Computed values

At the PET-OMat-S (machine-learned potential) level, ordered BaSn0.5Si0.5Ge (Pc, No. 7) shows a formation energy of -0.5 eV/atom.
According to HSE06 hybrid DFT, KFrI2 (R-3m, No. 166) has a formation energy of -1.7 eV/atom.
According to DFT-LDA, Ni2FeO4 (Fd-3m, No. 227) (remark: doubtful: it includes the strain energy of another functional's geometry) has a formation energy of -1.3 eV/atom.
According to r2SCAN+D3(BJ), La2SeSTe4 (Amm2) has a formation energy of -1.5 eV/atom.